Q: What does rev-vdW-DF2 give for Br2FKSn (P21/m)?
A: The E_form is -1.71 eV per atom.

Q: What does r2SCAN+rVV10 give for Al3As4Ga (I-42m)?
A: The E_form is -0.56 eV per atom.

Task: estimate the r2SCANh result for Ag8Al7O16W (P-3m1).
Answer: E_form -2.00 eV per atom

Q: What does hybrid DFT (HSE06) give for orthorhombic CaO3Ti (Pnma)?
A: The E_form is -3.27 eV per atom.
When it is measured, the formation enthalpy is -1661 kJ/mol (perovskite, orthorhombic, 298 K).